According to r²SCAN, beta-AgGaO2 has a magnetic moment of 0.00 μB per atom.
According to HSE06, monoclinic K2CoPt2S4 (C2/m) has a magnetic moment of 0.00 μB per atom.
According to HSE06, tetragonal CuCr2O4 (I4_1/amd) has a magnetic moment of 0.00 μB per atom. Experimentally, it has a saturation moment per atom of 0.071 μB (tetragonally distorted normal spinel, approximate value).
According to r²SCAN+D4, orthorhombic Ag3SbTe3 (Pnma) has a magnetic moment of 0.00 μB per atom.
At the r²SCAN level, tetragonal MgHfN2 (I4_1/amd) shows a magnetic moment of 0.00 μB per atom.
According to r²SCAN, CaBe2Ge2-type ThNi2P2 has a magnetic moment of 0.00 μB per atom.
According to r²SCAN, thortveitite-type Y2Si2O7 has a magnetic moment of 0.00 μB per atom.
At the r²SCAN+rVV10 level, monoclinic ZnAs2 shows a magnetic moment of 0.00 μB per atom.
According to r²SCAN, orthorhombic Zr2Mn4P3 (Amm2) has a magnetic moment of 1.44 μB per atom.
At the r²SCAN level, Co5Ir3 (C2/c) shows a magnetic moment of 1.35 μB per atom.
According to r²SCAN, Hf3GaN (Cmcm) has a magnetic moment of 0.00 μB per atom.
According to r²SCAN, orthorhombic Fe3Al2Sn4 (Cmcm) has a magnetic moment of 0.00 μB per atom.
At the r²SCAN level, orthorhombic Rh6CuGa5 (Cmmm) shows a magnetic moment of 0.00 μB per atom.
According to r²SCAN, cubic FeH (Fm-3m) has a magnetic moment of 1.27 μB per atom. Measurements on FeH (ε' (double hcp), P63/mmc) find a saturation moment per atom of 1.1 μB (0 K, approximate, x about 1).
At the r²SCAN level, tetragonal Au7ZnAl2 (I4/mmm) shows a magnetic moment of 0.00 μB per atom.
At the r²SCAN level, CsY2CuSe4 (Cmcm) shows a magnetic moment of 0.00 μB per atom.
At the r²SCAN level, orthorhombic KSCN shows a magnetic moment of 0.00 μB per atom.
At the r²SCAN level, trigonal FeCoAl (P3m1) shows a magnetic moment of 1.10 μB per atom.
According to r²SCAN+rVV10, SrAgTeF (P4/nmm) has a magnetic moment of 0.00 μB per atom.
According to r²SCAN+U, rhombohedral Li2MnWO6 (R3) has a magnetic moment of 0.00 μB per atom.
According to HSE06+D3, cubic ordered CdTe0.25Se0.75 (P-43m) has a magnetic moment of 0.00 μB per atom.
At the r²SCAN level, cubic Co2VSi (Fm-3m) shows a magnetic moment of 0.75 μB per atom.
According to r²SCAN, PtS (P42/mmc) has a magnetic moment of 0.00 μB per atom.
At the r²SCAN level, tetragonal Sr2CaF6 (I4/mmm) shows a magnetic moment of 0.00 μB per atom.
According to HSE06, tetragonal AgGa5S8 (P-42m) has a magnetic moment of 0.00 μB per atom.
At the r²SCAN level, rhombohedral CaGeF6 (R-3) shows a magnetic moment of 0.00 μB per atom.
According to r²SCAN, rhombohedral ThUC2 (R-3m) (remark: the magnetic order is undecided) has a magnetic moment of 0.00 μB per atom.
At the r²SCAN level, triclinic FeO (P-1) shows a magnetic moment of 0.00 μB per atom.
At the r²SCAN level, hexagonal Rb2Se2 (P-62m) shows a magnetic moment of 0.00 μB per atom.
According to r²SCAN, hexagonal BaZn(BO3)F (P-6) has a magnetic moment of 0.00 μB per atom.
At the r²SCAN level, tetragonal CePt3Si (P4mm) (remark: the magnetic order is undecided) shows a magnetic moment of 0.00 μB per atom.
According to r²SCAN, mooihoekite (Cu9Fe9S16) (remark: the magnetic order is undecided) has a magnetic moment of 0.09 μB per atom.